First-principles data

Within r2SCAN, a V$_\text{O}^{0}$ center (site 1 of 4) in K$_3$Ta$_2$NbO$_9$ [P4/mmm] (30-atom cell, μ$_i$ = μ$_i$(pure element)) is found to have a formation energy of 6.6 eV.
Within PBEsol, a V$_\text{Al}^{0}$ center (site 3 of 8) in Al$_8$P$_3$As$_5$ [R3m] (48-atom cell, μ$_i$ = μ$_i$(pure element)) is found to have a formation energy of 5.0 eV.
A neutral Y interstitial in hcp Y [P63/mmc] (36-atom cell, from the pure elements) was studied in SCAN (remark: doubtful: it includes the strain energy of another functional's geometry), where its formation energy equals 3.0 eV.
Within r²SCAN+D3(BJ), a neutral Cu interstitial in GaAlAs2 [C222] (24-atom cell, from the pure elements) (remark: doubtful: it includes the strain energy of another functional's geometry) is found to have a formation energy of 1.9 eV.